At the r2SCAN meta-GGA level, orthorhombic Nb4AlC2 [Cmcm] shows a V/N of 14.0 Å³/atom.

At the r2SCAN meta-GGA level, LuNi4Sn2 [I4/mcm] shows a computed energy band gap of 0.00 eV.

According to r2SCAN+rVV10, hexagonal RbBC8 [P-62m] has a density of 2.30 g/cm³, an energy relative to the most stable decomposition products of 5 meV atom⁻¹ and a cohesive energy of 6.98 eV atom⁻¹.

According to r2SCAN meta-GGA, CoVWN4 [P-4m2] has a net magnetic moment μ of 0.00 μB/atom.